Simulation summary

| formula | symmetry | functional | remark | result |
|---|---|---|---|---|
| MgHg2Cd3S3Te3 | P31m | DFT-r2SCAN | - | density 5.757 g/cm^3; average nearest-neighbour interatomic distance 2.604 angstrom; lattice parameter along the a axis 7.583 angstrom; unit cell dimension c 7.193 angstrom; average distance d$_{avg}$ from Mg to the 4 nearest atoms 2.655 angstrom; average distance d$_{avg}$ from Hg to the 4 nearest atoms 2.737 angstrom |
| indium aluminum telluride (InAlTe$_2$) | R-3m | DFT-PBEsol | without LO-TO splitting | maximum zone-center phonon frequency (no LO-TO splitting) 254 cm^-1 |